1. B20 PtAl, mobile holes (h⁺): r2SCAN+SOC (remark: The undoped crystal's own electrons and holes change the coefficient by 10 μV/K or more up to 10²¹ per cm³ at 300 K, up to 10²¹ at 600 K and up to 10²¹ at 900 K, and the second set's often at heavier doping and lower temperature too. Those values hang on the overlap, and on giving electrons and holes the same relaxation time. HSE06 gives these bands no gap) Seebeck coefficient S at T = 600 K and doping concentration 1e+18 cm⁻³ 34 μV K⁻¹, Seebeck coefficient S at T = 600 K and doping concentration 1e+19 cm⁻³ 34 μV K⁻¹, Seebeck coefficient S at T = 600 K and doping concentration 1e+20 cm⁻³ 35 μV K⁻¹, Seebeck coefficient S at T = 600 K and doping concentration 1e+21 cm⁻³ 43 μV K⁻¹
2. trigonal Ba3Ge6O9N4 (P3), electrons in the conduction band: HSE06+SOC Seebeck coefficient S at T = 600 K and doping concentration 1e+18 cm⁻³ -464 μV K⁻¹, Seebeck coefficient S at T = 600 K and doping concentration 1e+19 cm⁻³ -270 μV K⁻¹, Seebeck coefficient S at T = 600 K and doping concentration 1e+20 cm⁻³ -105 μV K⁻¹
3. L12 MnNi3, temperature: 600 K: r2SCAN 100 × F_cubic/F_harmonic at classical thermal displacements 20, Γ_4ph as a percentage of Γ_total for heat-carrying phonons 22, off-diagonal contribution to lattice thermal conductivity in percent 2
4. Sr2(CN2)Cl2 (C2/m): r2SCAN frequency of the strongest IR mode 2038 cm-1, integrated molar absorption coefficient of the strongest IR band 3144 km/mol, total intensity of the IR-active modes 4389 km/mol, max. polar LO freq. 2115 cm-1